## orthorhombic ScGeTe₄ (Cmc2₁)
r2SCAN+rVV10 results
elastic constant (C44): 17.5 GPa
elastic constant (C55): 13.3 GPa
elastic constant (C66): 14.1 GPa

## hexagonal Ru₁₂Ca₂P₇ (P6̄)
DFT-r2SCAN results
remark: metallic, and in good metals electrons carry most of the heat
bulk over shear modulus: 2.27
longitudinal sound speed: 6.46 km/s
transverse sound speed: 3.41 km/s
mean sound speed: 3.81 km/s
Debye temperature: 468 K
minimum lattice thermal conductivity: 1.3 W/(m K)

## cubic SnInAu (F4̄3m)
DFT-r2SCAN results
mean Bader basin volume (Au): 26.0 Å³
mean Bader basin volume (In): 22.1 Å³
mean Bader basin volume (Sn): 25.0 Å³

## rhombohedral AlGeSe (R3̄m)
DFT-HSE06 results
calculated band gap: 1.4 eV